DFT results

formula; case; functional; result
second intermediate of Ge-O bond breaking in the aqueous etching of GeO2 by HF (modeled with the Ge(OH)3-OGeH3 cluster); "3 further explicit waters, etchant at 1 mol/L, associative path; at this point: adduct"; ωB97M-V/SMD//B3LYP-D4; "Ge-O Wiberg bond order (bond to the leaving group) 0.46; central Ge atomic charge (IAO) 1.78 e; IAO-derived partial atomic charge on the O being displaced -0.79 e; Wiberg index of the Ge–F bond just formed 0.50"
second intermediate of Ge-O bond breaking in the aqueous etching of GeO2 by HF (modeled with the GeCl(OH)2-OGeH3 cluster); "3 further explicit waters, etchant at 1 mol/L, associative path; at this point: adduct"; ωB97M-V/SMD//B3LYP-D4; "Ge-O Wiberg bond order (bond to the leaving group) 0.45; central Ge atomic charge (IAO) 1.62 e; IAO-derived partial atomic charge on the O being displaced -0.79 e; Wiberg index of the Ge–F bond just formed 0.51"
third transition state in the aqueous cleavage of the Ge-O bond of Ge(OH)2F-OGe(OH)3 (a cluster model of GeO2) by H2O2 (keeping its O-O bond); "3 further explicit waters, etchant at 1 mol/L, associative path; at this point: Ge-O breaks"; ωB97M-V/SMD//B3LYP-D4; "Ge-O Wiberg bond order (bond to the leaving group) 0.18; central Ge atomic charge (IAO) 1.80 e; IAO-derived partial atomic charge on the O being displaced -0.83 e"
third TS of the aqueous Ge(OGeH3)(OH)2-OGeH3 + HF reaction (Ge-O bond-breaking pathway, cluster model of GeO2); "3 further explicit waters, etchant at 1 mol/L, associative path; at this point: Ge-O breaks"; ωB97M-V/SMD//B3LYP-D4; "Ge-O Wiberg bond order (bond to the leaving group) 0.11; central Ge atomic charge (IAO) 1.79 e; IAO-derived partial atomic charge on the O being displaced -0.85 e"
fifth transition state in the aqueous cleavage of the Ge-O bond of Ge(OH)3-OSiH3 (a cluster model of SiGe's oxide) by two HF; "3 further explicit waters, etchant at 1 mol/L, its parts already together, associative path; at this point: Ge-O breaks"; ωB97M-V/SMD//B3LYP-D4; "Ge-O Wiberg bond order (bond to the leaving group) 0.09; central Ge atomic charge (IAO) 1.81 e; IAO-derived partial atomic charge on the O being displaced -0.90 e"
fourth intermediate in the aqueous cleavage of the Ge-O bond of Ge(OH)F2-OGe(OH)3 (a cluster model of GeO2) by OH⁻; "3 further explicit waters, etchant at 1 mol/L, associative path; at this point: adduct"; ωB97M-V/SMD//B3LYP-D4; "Ge-O Wiberg bond order (bond to the leaving group) 0.60; central Ge atomic charge (IAO) 1.75 e; IAO-derived partial atomic charge on the O being displaced -0.97 e"
second TS of aqueous Ge–O bond scission by the HF/H3O⁺ pair in GeF3-OGe(OH)3 (a molecular model of GeO2); "3 further explicit waters, etchant at 1 mol/L, its parts already together, associative path; at this point: Ge-F forms and H transfer"; ωB97M-V/SMD//B3LYP-D4; "Ge-O Wiberg bond order (bond to the leaving group) 0.73; central Ge atomic charge (IAO) 1.89 e; IAO-derived partial atomic charge on the O being displaced -0.92 e; Wiberg bond index of the forming Ge–F bond 0.05"
fourth transition state in the aqueous cleavage of the Ge-O bond of GeF3-OSiH3 (a cluster model of SiGe's oxide) by water; "3 further explicit waters, in pure water, associative path; at this point: Ge-O breaks"; ωB97M-V/SMD//B3LYP-D4; "Ge-O Wiberg bond order (bond to the leaving group) 0.08; central Ge atomic charge (IAO) 1.86 e; IAO-derived partial atomic charge on the O being displaced -0.87 e"